MACE-MPA-0 (machine-learned potential) run on SrAl2TiO6 [P4/mmm] finished: C44 = 89.59 GPa